First-principles data

Task: estimate the GGA-PBEsol result for a neutral missing As atom (V(As)) (next to 6 Hf and 3 Ru) in Hf3Ru3BiAs2 (#143) (27 atoms/cell).
Answer: average DOS within approximately ±0.4 eV of the Fermi level 0.479 states/eV per atom

Q: What does r²SCAN give for tantalum hemicarbide (#227)?
A: The average DOS within approximately ±0.4 eV of the Fermi level is 0.648 states/eV per atom.

Task: estimate the GGA-PBE result for CSi7 (#115).
Answer: average DOS within approximately ±0.4 eV of the Fermi level 0.069 states/eV per atom

Task: estimate the GGA-PBEsol result for a neutral Al vacancy (site 4 of 4) in TaNb2Al9 (Immm) (36-atom cell).
Answer: average DOS within approximately ±0.4 eV of the Fermi level 0.315 states/eV per atom

Q: What does rev-vdW-DF2 give for TiPtSe2Te2 (#156)?
A: The average DOS within approximately ±0.4 eV of the Fermi level is 0.402 states/eV per atom.

Task: estimate the vdW-DF2 result for Ta-site Sc (Sc(Ta)) in 1T-tantalum(IV) sulfide (25% Sc doping).
Answer: average DOS within approximately ±0.4 eV of the Fermi level 0.399 states/eV per atom

Task: estimate the PW91 result for W-site Sc (Sc(W)) (site 1 of 3) in WSiC2 (#156) (16.7% Sc doping).
Answer: average DOS within approximately ±0.4 eV of the Fermi level 0.375 states/eV per atom

Task: estimate the GGA-PBE result for WMoN2 (#156).
Answer: average DOS within approximately ±0.4 eV of the Fermi level 0.394 states/eV per atom

Q: What does PW91 give for La3Sn (#221)?
A: The average DOS within approximately ±0.4 eV of the Fermi level is 1.233 states/eV per atom.

Q: What does GGA-PBE give for a neutral missing Ba atom (V(Ba)) in Ba3Sr (#194) (24 atoms/cell)?
A: The average DOS within approximately ±0.4 eV of the Fermi level is 1.297 states/eV per atom.

Q: What does GGA-PBEsol give for Ge substituting for As in TlBPAs (R3m) (14.3% Ge)?
A: The average DOS within approximately ±0.4 eV of the Fermi level is 0.179 states/eV per atom.

Q: What does GGA-PBE give for a neutral missing Ti atom (V(Ti)) in TiNbSi4 (#38) (30 atoms/cell)?
A: The average DOS within approximately ±0.4 eV of the Fermi level is 0.322 states/eV per atom.